{"formula": "clean Si(100)-p(2×2) with buckled dimers", "case": "one impact of a neutral 25 eV Ar atom, incident at 75° from the normal, on a line that passes 1.56 Å from Si at the top and 1.55 Å from Si 0.7 Å below the top, slab at 0 K", "xc": "r2SCAN molecular dynamics", "remark": "one trajectory, not a mean", "kinetic energy of the retained atoms at the end of the 244 fs run [eV]": 2.33, "potential energy change at the end of the simulation (244 fs) [eV]": 1.92, "cumulative energy removed by heat-bath damping at the end of the run (t = 244 fs) [eV]": 0.75}
{"formula": "reconstructed bare β-Si₃N₄(0001)", "case": "one impact of a neutral 25 eV Ar atom, at normal incidence, lateral offsets 1.78 Å from N (0.8 Å down from the top) and 0.46 Å from Si (1.9 Å down from the top), surface at 0 K", "xc": "r2SCAN molecular dynamics", "remark": "one trajectory, not a mean", "kinetic energy of the retained atoms at the end of the 208 fs run [eV]": 5.68, "potential energy change at the end of the simulation (208 fs) [eV]": 4.66, "cumulative energy removed by heat-bath damping at the end of the run (t = 208 fs) [eV]": 10.60}